According to r²SCAN+rVV10, SnWO3 (P-1) has a net spin moment of 0.00 Bohr magnetons per atom.
At the r²SCAN+rVV10 level, Ti2BeN3 (P2/m, #10) shows a net spin moment of 0.00 Bohr magnetons per atom.
According to r²SCAN, FeLiSiO4 (Imma, #74) has a net spin moment of 0.00 Bohr magnetons per atom.
According to r²SCAN+rVV10, SnMnO4 (P2/c, #13) has a net spin moment of 0.00 Bohr magnetons per atom.
According to PBE, Ag2Te (P21/m, #11) has a net spin moment of 0.00 Bohr magnetons per atom.
According to PBE, In2BaO4 (Fd-3m, #227) has a net spin moment of 0.00 Bohr magnetons per atom.
According to r²SCAN, NiFeTi2Sb2 (P-4m2, #115) has a net spin moment of 0.00 Bohr magnetons per atom.
At the r²SCAN level, CrH5N2 (C2/c, #15) shows a net spin moment of 0.00 Bohr magnetons per atom.
At the r²SCAN+U level, Mn3CaSi4O12 (Im-3, #204) shows a net spin moment of 0.25 Bohr magnetons per atom.
At the r²SCAN level, NbFeCo4Al2 (P4/mmm) shows a net spin moment of 0.00 Bohr magnetons per atom.
According to r²SCAN, Ni12Mg2Lu2As3 (R-3m, #166) has a net spin moment of 0.00 Bohr magnetons per atom.
According to r²SCAN+rVV10, NaZn(CO3)(OH) (Pc) has a net spin moment of 0.00 Bohr magnetons per atom.